compound & space group & theory & remark & average volume per atom [Å^3/atom] \\
\hline
NbMoCr$_{3}$C$_{2}$ & Cm & HSE06 & - & 10.5 \\
Nb$_{2}$RuCo$_{3}$ & P6$_{3}$/mmc & PBEsol & - & 13.0 \\
BiMnSe$_{3}$ & P2$_{1}$/m & PBEsol & - & 23.0 \\
Pb$_{4}$SnSe$_{5}$ & Immm & PET-OMat-S (machine-learned potential) & - & 29.6 \\
V$_{2}$Se$_{3}$ & C2/m & rVV10 & - & 20.2 \\
Ag$_{3}$Au & Pmmn & PBEsol & - & 16.8 \\
CsCaHCl2 & P4/mmm & PBEsol & - & 26.5 \\
Ti3V5Cr16 & P-43m & r2SCAN & - & 12.6 \\
PtInGa & F$\bar{4}$3m & PBEsol & - & 19.5 \\
ordered Si$_{0.75}$Ge$_{0.25}$C & Amm2 & HSE06 & - & 11.1 \\
Ag4AuSnSb2 & P-4m2 & PBEsol & - & 19.9 \\
Hf$_{2}$FePtSb$_{2}$ & I$\bar{4}$2d & r2SCAN & - & 19.9 \\
Hf2ZrW3N6 & P3 & PBEsol & - & 11.4 \\
YZrAs & P4/nmm & r2SCAN & - & 22.4 \\
Zr2V3Pt & P63/mmc & PBEsol & - & 16.2 \\
Sr$_{5}$N$_{2}$SeS & Cm & LDA & - & 24.3 \\
Ba$_{2}$MgS$_{2}$Br$_{2}$ & Fmmm & PET-MAD-S 1.6 (machine-learned potential) & - & 29.4 \\
Cd$_{2}$OSe & I$\bar{4}$2d & SevenNet-0+D3(BJ) (machine-learned potential) & - & 22.0 \\
BeZnCd$_{2}$SeTe$_{3}$ & Cm & PET-OMAD-S (machine-learned potential) & - & 27.9 \\
In3Al2PN3As & Pm & r2SCAN & doubtful: the cells may differ in a second way, such as a distortion that only some of them made, so their differences needn't come from the stated change & 18.1 \\
Sc5Co2 & C2/c & PET-OMat-S (machine-learned potential) & - & 19.9 \\
GdInS$_{2}$ & R$\bar{3}$m & PBEsol & - & 25.0 \\
ordered Sn$_{1.5}$Ge$_{2.5}$C & Imm2 & PBEsol & - & 21.0 \\
Sc$_{2}$Ru$_{3}$In & Cmmm & r2SCAN & - & 16.3 \\
Sn$_{2}$TeSe$_{6}$ & C2/m & r2SCAN+D3(BJ) & - & 26.9 \\
BaInTeO$_{6}$ & P312 & r2SCAN & - & 16.3 \\
Cu$_{3}$AuAg$_{6}$ & C2 & MACE-MPA-0 (machine-learned potential) & - & 16.4 \\
ScFe$_{6}$Ge$_{4}$ & R$\bar{3}$m & PBEsol & not the ground state & 12.6 \\
Ta$_{7}$Cr$_{6}$ & R$\bar{3}$m & r2SCAN & - & 15.1 \\
Mg$_{3}$Ga & Fmmm & MACE-MPA-0 (machine-learned potential) & - & 21.0 \\
TiTaFeCo & F$\bar{4}$3m & MACE-MPA-0 (machine-learned potential) & - & 13.8 \\
Mo$_{2}$O$_{2}$I$_{7}$Cl & P1 & vdW-DF-C09 & - & 28.3 \\